First-principles data

| crystal | symmetry | method | remark | energy of mixing from Ca3MgO4 and Ca3MgS4 in the Cmmm structure [meV/atom] |
|---|---|---|---|---|
| Ca3MgSO3 | Amm2 | r2SCAN | doubtful: the cell and its end members may not have kept one structure | 137.3 |